Calculated properties

Crystal & System & Theory & Remark & q for all EF within the Si band gap [e] \\
\hline
interstitial O near the interface of SiO2 on Si(110) & 0.3 Å into the amorphous SiO2 from interface 1, bonded to 2 Si at charge 0 & r2SCAN & one site in one model; shallow levels aren't counted; the defect moves or rebonds away from this site & 0.00 \\